The (110) surface of MgGa2 [I4/mmm] (10.7 Å film) was studied in DFT-r2SCAN, where its work function equals 3.78 eV.
ordered Si₀.₅Ge₀.₁₂₅Sn₀.₃₇₅ [Cm, monoclinic] was studied in DFT-PBEsol, where its electronic density of states near the Fermi level (within about 0.4 eV) equals 0.119 states/eV per atom.
Within DFT (LDA), YSc2ZrSb2 [I4mm] (remark: doubtful: it includes the strain energy of another functional's geometry) is found to have an E_form of -0.82 eV atom⁻¹.
Zr₂TiSnO₈ (zirconium titanium tin oxide) [Pmma, orthorhombic] was studied in DFT-HSE06, where its mean atomic volume equals 12.0 Å³/atom.
Within DFT-r2SCAN, La₂OSe₂ [Cmc2₁, orthorhombic] is found to have an electron effective mass m* of 0.65 m₀.
A Se atom occupying an O lattice site (site 1 of 14) in lanthanum pyrosilicate [P1, triclinic] (site fraction 1/28) was studied in DFT-HSE06, where its calculated largest gap near EF equals 4.943 eV and its calculated ε(lowest unoccupied) − ε(highest occupied) equals 4.943 eV.
An isolated sheet of ordered In₀.₅Ga₀.₅Te [P3m1, trigonal] (N = 2 layers) was studied in r2SCAN+D3(BJ), where its calculated lowest direct bandgap equals 1.315 eV.
Zn₄SnPbTe₈ (zinc tin lead telluride) [Amm2, orthorhombic] was studied in PET-OMAD-S (machine-learned potential), where its mean atomic volume equals 30.8 Å³/atom.
A neutral vacant N site in Ca₆Mg₂N (calcium magnesium nitride) [Fm-3m, cubic] (36-atom supercell) was studied in rMS-RPBEl, where its electronic density of states near the Fermi level (within about 0.4 eV) equals 0.788 states/eV per atom.
Within DFT-r2SCAN, the (010) surface of TiTaMo₄ intermetallic [Cmmm, orthorhombic] (film 9.5 angstroms in thickness) is found to have a work function of 3.89 eV.
The (11-20) surface of Cr₂InCl₆ (chromium indium chloride) [P-31m, trigonal] (film 12.4 angstroms in thickness) was studied in HISS, where its largest local magnetic moment (spin contribution) equals 3.573 Bohr magnetons.
Within DFT-HSE06, a (101) thin film of Sc₂O (scandium oxide) (ca. 12 Å thick) is found to have a work function of 3.09 eV.